At the PBEsol on HSE06 geometries level, V_Ge in diamond-cubic Ge (at the measured lattice, charge -1, spin 1/2, about Cs symmetry, nucleus: Ge with 4 Ge at 2.45 to 2.47 Å, 4.21 Å from the atom with the most spin) (remark: probably depends on the cell's size; sensitive to the k-mesh) shows a net spin on the atom (in its Voronoi cell) of 0.026 electrons.
According to HSE06, the (H_i–F_O) defect complex in low quartz (SiO2) (charge +1, spin 1/2, about C1 symmetry, nucleus: F with 2 Si at 1.73 to 1.79 Å, part of the defect, 3.77 Å from the atom with the most spin) (remark: this charge is never the stable one) has a net spin on the atom (in its Voronoi cell) of 0.000 electrons.
According to PBEsol on HSE06 geometries, interstitial Ir in diamond cubic Si (Fd-3m) (charge 0, spin 1/2, about Cs symmetry, nucleus: Si with 4 Si at 2.33 to 2.53 Å and 1 Ir at 2.38 Å, 4.69 Å from the atom with the most spin) has a net spin on the atom (in its Voronoi cell) of 0.089 electrons.
According to PBEsol on HSE06 geometries, N_Si in β-Si3N4 (No. 176) (charge 0, spin 1/2, about C1 symmetry, nucleus: Si with 4 N at 1.71 to 1.79 Å, 2.8 Å from the atom with the most spin) has a net spin on the atom (in its Voronoi cell) of 0.008 electrons.
According to PBEsol on HSE06 geometries, the (V_O–V_O) defect complex in hexagonal La2O3 (No. 164) (charge +1, spin 1/2, on the O site with 6 La at a mean 2.73 Å and the O site with 4 La at a mean 2.39 Å, about Cs symmetry, nucleus: La with 6 O at 2.35 to 2.62 Å, 4.02 Å from the atom with the most spin) has a net spin on the atom (in its Voronoi cell) of 0.128 electrons.
According to r2SCAN on HSE06 geometries, Cu_Si in orthorhombic Si2N2O (No. 36) (charge +1, spin 2, about C1 symmetry, nucleus: O with 1 Si at 1.61 Å and 1 Cu at 1.78 Å, 1.78 Å from the atom with the most spin) has a net spin on the atom (in its Voronoi cell) of 0.271 electrons.
According to r2SCAN on HSE06 geometries, the (V_C–Si_C) defect complex in 4H-SiC (4H polytype, charge +1, spin 1/2, on the quasi-cubic site of C and the quasi-cubic site of C, about C1 symmetry, nucleus: Si with 3 C at 1.87 to 1.92 Å and 1 Si at 2.56 Å, 3.3 Å from the atom with the most spin) has a net spin on the atom (in its Voronoi cell) of 0.057 electrons.
According to r2SCAN on HSE06 geometries, Ge_Hf in hafnon (HfSiO4) (charge -1, spin 1/2, about C2v symmetry, nucleus: Si with 4 O at 1.62 to 1.63 Å, 3.5 Å from the atom with the most spin, mean of 2 alike) (remark: this charge is never the stable one) has a net spin on the atom (in its Voronoi cell) of 0.006 electrons.
According to HSE06, interstitial F next to interstitial H in wurtzite GaN (P63mc) (charge +1, spin 1/2, about C1 symmetry, nucleus: F with 2 Ga at 1.88 to 1.91 Å and 1 N at 2.07 Å, part of the defect, 2.07 Å from the atom with the most spin) (remark: a lower, rearranged state exists) has a net spin on the atom (in its Voronoi cell) of 0.091 electrons, a net s spin on the atom (in its PAW sphere) of 0.006 electrons and a net p spin on the atom (in its PAW sphere) of 0.079 electrons.
According to PBEsol on HSE06 geometries, Mo on Hf's site in monoclinic HfO2 (P21/c) (charge -1, spin 3/2, about C1 symmetry, nucleus: Hf with 7 O at 2.05 to 2.26 Å, 3.38 Å from the atom with the most spin) has a net spin on the atom (in its Voronoi cell) of 0.006 electrons.
At the PBEsol on HSE06 geometries level, the (F_i–F_O) defect complex in monoclinic ZnGaInO4 (No. 10) (Ga and Zn ordered in rows, charge +1, spin 1/2, on the O site with 2 Ga and 2 Zn at a mean 1.99 Å, about C1 symmetry, nucleus: F with 1 Ga at 1.91 Å and 2 Zn at 1.95 to 2.07 Å, part of the defect, 2.33 Å from the atom with the most spin) shows a net spin on the atom (in its Voronoi cell) of 0.020 electrons.
According to HSE06, the (V_Si–P_Ge) defect complex in zinc-blende Si0.5Ge0.5 (an ordered alloy, charge -1, spin 1, about C3v symmetry, nucleus: Si with 4 Ge at 2.40 to 2.41 Å, 6.23 Å from the atom with the most spin, mean of 6 alike) (remark: the ground state is unsure) has a net spin on the atom (in its Voronoi cell) of 0.018 electrons, a net s spin on the atom (in its PAW sphere) of 0.001 electrons and a net p spin on the atom (in its PAW sphere) of 0.007 electrons.
According to PBEsol on HSE06 geometries, N_O in rutile SnO2 (No. 136) (charge +1, spin 1, about Cs symmetry, nucleus: Sn with 5 O at 1.99 to 2.06 Å and 1 N at 2.43 Å, 2.43 Å from the atom with the most spin) (remark: this charge is never the stable one) has a net spin on the atom (in its Voronoi cell) of 0.009 electrons.